Simulation summary

Br5 Cs2 I1 Zr1 (I4mm, tetragonal) was studied in DD-RSH-CAM, where its calculated widest band gap in the vicinity of the Fermi level equals 4.696 eV and its calculated energy of the lowest unoccupied state relative to the highest occupied state equals 4.696 eV.

Ga2Al5As7 (R3m) was studied in AM05, where its calculated widest band gap in the vicinity of the Fermi level equals 1.189 eV and its calculated energy of the lowest unoccupied state relative to the highest occupied state equals 1.189 eV.

ordered Na0.5Li0.5SnBr3 (R3, rhombohedral) was studied in HSE06, where its calculated widest band gap in the vicinity of the Fermi level equals 3.636 eV and its calculated energy of the lowest unoccupied state relative to the highest occupied state equals 3.636 eV.

Within PBEsol, Ge substituting for Ga in Ag2Ga2S3Te (C2) (1 in 8) is found to have a calculated widest band gap in the vicinity of the Fermi level of 0.320 eV and a calculated energy of the lowest unoccupied state relative to the highest occupied state of 0.000 eV.

Within r²SCAN, ordered Cd0.75Zn0.25Se (Amm2, orthorhombic) is found to have a calculated widest band gap in the vicinity of the Fermi level of 1.092 eV and a calculated energy of the lowest unoccupied state relative to the highest occupied state of 1.092 eV.

Within B3PW91, the neutral Cd vacancy (site 5 of 5) in Cd5 S5 Te1 Zn1 (P3m1, trigonal) (supercell of 36 atoms) (remark: doubtful) is found to have a calculated widest band gap in the vicinity of the Fermi level of 0.466 eV, a cell spin magnetic moment of 0.500 μB and a largest single-site spin moment (m_max) of 0.108 μB.

An As-for-S substitution (next to 4 Cd) in ordered Cd0.5Zn0.5S (Pmm2, orthorhombic) (1 out of 12) was studied in LDA, where its calculated widest band gap in the vicinity of the Fermi level equals 0.512 eV and its calculated energy of the lowest unoccupied state relative to the highest occupied state equals 0.000 eV.

An In-for-Ga substitution (site 4 of 4) in Al3 Ga4 N7 (Cm, monoclinic) (1 out of 8) was studied in DD-PBE0, where its calculated widest band gap in the vicinity of the Fermi level equals 3.958 eV and its calculated energy of the lowest unoccupied state relative to the highest occupied state equals 3.958 eV.

Ca2SnO4 (Pbam) was studied in B1WC, where its calculated widest band gap in the vicinity of the Fermi level equals 4.331 eV and its calculated energy of the lowest unoccupied state relative to the highest occupied state equals 4.331 eV. As measured, Ca2SnO4 (Pbam) has a band gap of 5.05 eV.

S1 Se5 Zn6 (Pmm2, orthorhombic) was studied in RS-DDH, where its calculated widest band gap in the vicinity of the Fermi level equals 2.508 eV and its calculated energy of the lowest unoccupied state relative to the highest occupied state equals 2.508 eV.

A Mn-for-Lu substitution in M-fergusonite LuNbO4 (1 out of 4) was studied in HISS, where its calculated widest band gap in the vicinity of the Fermi level equals 3.632 eV, its calculated energy of the lowest unoccupied state relative to the highest occupied state equals 3.632 eV, its cell spin magnetic moment equals 4 μB and its largest single-site spin moment (m_max) equals 3.528 μB.

Within SCAN0, a neutral Te vacancy (3-fold site) in Al2Te3 (I41md) (40-atom cell) is found to have a calculated widest band gap in the vicinity of the Fermi level of 2.424 eV and a calculated energy of the lowest unoccupied state relative to the highest occupied state of 2.424 eV. In the lab, undoped Al2Te3 (hexagonal, P63mc) shows a band gap of 2.3 eV.

Co1 Cs2 F1 S2 (P-3m1, trigonal) was studied in r²SCAN+rVV10, where its calculated widest band gap in the vicinity of the Fermi level equals 1.316 eV and its calculated energy of the lowest unoccupied state relative to the highest occupied state equals 1.316 eV.

P2 S6 Zr1 (P42/m, tetragonal) was studied in LDA, where its calculated widest band gap in the vicinity of the Fermi level equals 1.457 eV and its calculated energy of the lowest unoccupied state relative to the highest occupied state equals 1.457 eV.

Pb substituting for Ga (site 1 of 6) in InGa6P7 (R3m) (1 in 18) was studied in HSE06, where its calculated widest band gap in the vicinity of the Fermi level equals 0.739 eV, its calculated energy of the lowest unoccupied state relative to the highest occupied state equals 0.128 eV, its cell spin magnetic moment equals 1 μB and its largest single-site spin moment (m_max) equals 0.117 μB.

Within HSE06, Zn3Ga2Si3N8 (Cmm2) is found to have a calculated widest band gap in the vicinity of the Fermi level of 1.671 eV and a calculated energy of the lowest unoccupied state relative to the highest occupied state of 1.671 eV.